Computed values

At the r²SCAN level, Ba4Au2In (space group Cmmm) shows a field gradient Vzz (Au) of 3.71 ×10²¹ V/m², a field gradient's asymmetry (Au) of 0.75, a quadrupole coupling size (Au) of 49.0 MHz and a highest NQR line (Au) of 26.7 MHz.
At the r2SCAN with spin–orbit coupling level, CrNbN (space group P4/nmm) shows an orbital moments (spins along c, Cr) of -0.008 μB and an orbital moments (spins along a, Cr) of -0.003 μB.
At the r2SCAN+rVV10 level, IrI2Cl (space group C2/m) shows a field gradient Vzz (Ir) of 4.22 ×10²¹ V/m², a field gradient's asymmetry (Ir) of 0.49, a quadrupole coupling size (Ir) of 83.2 MHz and a highest NQR line (Ir) of 43.3 MHz.
At the r2SCAN with spin–orbit coupling level, MoPt12Ga3 (space group P4/mmm) shows an orbital moments (spins along c, Mo) of 0.038 μB and an orbital moments (spins along a, Mo) of 0.028 μB.
At the r²SCAN level, Y6MoSb2 (space group P-62m) shows a mean spins by Hirshfeld partitioning (Mo) of 0.64 μB.
At the r2SCAN with spin–orbit coupling level, holes in Ba2YGeS5 (space group Cmc21) (remark: The undoped crystal's own electrons and holes change the coefficient by 10 μV/K or more up to 10²¹ per cm³ at 300 K, up to 10²¹ at 600 K and up to 10²¹ at 900 K, and the second set's often at heavier doping and lower temperature too. Those values, of which some even have their sign reversed, hang on the overlap, and on giving electrons and holes the same relaxation time. r2SCAN can close a real gap) shows a Seebeck coefficient at 300 K (doping 1e+18 per cm³) of 0 μV/K, a Seebeck coefficient at 300 K (doping 1e+19 per cm³) of 0 μV/K, a Seebeck coefficient at 300 K (doping 1e+20 per cm³) of 0 μV/K and a Seebeck coefficient at 300 K (doping 1e+21 per cm³) of -2 μV/K.
At the HSE06 with spin–orbit coupling level, electrons in Li8SiO6 (space group P63cm) shows a Seebeck coefficient at 600 K (doping 1e+21 per cm³) of -41 μV/K.
At the r²SCAN level, the Mössbauer hyperfine parameters of 193Ir in Sr2IrZn (space group Amm2) shows a quadrupole splitting (Ir) of 1.66 mm/s, a field gradient Vzz (Ir) of 10.4 ×10²¹ V/m² and a field gradient's asymmetry (Ir) of 0.44.
According to r²SCAN, the Mössbauer hyperfine parameters of 197Au in AuZnSn2 (space group R3m) has a quadrupole splitting (Au) of 1.00 mm/s, a field gradient Vzz (Au) of 9.39 ×10²¹ V/m² and a field gradient's asymmetry (Au) of 0.01.
According to r2SCAN with HSE06 band edges, Zr on La's site in La2OSeF2 (space group R-3m) (site 6c at 0 0 0.13, in the growth that favours it most) (remark: further charges may be stable) has a formation energy with Fermi level in mid gap of -0.06 eV.
According to r2SCAN+rVV10, the Mössbauer hyperfine parameters of 197Au in FeAuI4 (space group I-4) has a quadrupole splitting (Au) of 0.01 mm/s, a field gradient Vzz (Au) of 0.092 ×10²¹ V/m² and a field gradient's asymmetry (Au) of 0.00.
At the HSE06 with spin–orbit coupling level, hole carriers in BaSr4S5 (space group Immm) shows a highest power factor over relaxation time (with a coefficient of at least 100 microvolt per K, 300 K) of 15 ×10¹⁰ W/(m K² s).
According to r2SCAN with spin–orbit coupling, holes in AlSnSe (space group R-3m) (remark: The undoped crystal's own electrons and holes change the coefficient by 10 μV/K or more up to 10²⁰ per cm³ at 300 K, up to 10²⁰ at 600 K and up to 10²¹ at 900 K, and the second set's often at heavier doping and lower temperature too. Those values, of which some even have their sign reversed, hang on the overlap, and on giving electrons and holes the same relaxation time. r2SCAN can close a real gap. HSE06 gives these bands no gap) has a highest power factor over relaxation time (300 K) of 0.23 ×10¹⁰ W/(m K² s) and a highest power factor over relaxation time (600 K) of 0.86 ×10¹⁰ W/(m K² s).
At the r²SCAN level, CsNaHgF6 (space group P312) shows a field gradient Vzz (Hg) of 1.69 ×10²¹ V/m², a field gradient's asymmetry (Hg) of 0.00, a quadrupole coupling size (Hg) of 15.8 MHz and a highest NQR line (Hg) of 7.90 MHz.
According to r2SCAN with spin–orbit coupling, ZrTi4Co (space group C2/m) has an orbital moments (spins along [1 0 −0.11], Co) of 0.048 μB.
At the HSE06 with spin–orbit coupling level, the InxGa1−xN (x = 0.1875)/AlxGa1−xN (x = 0.75) interface on a (0001) GaN substrate (remark: this method failed a lab check: barrier for holes) shows a hole barrier from the first layer into the second of 0.600 eV.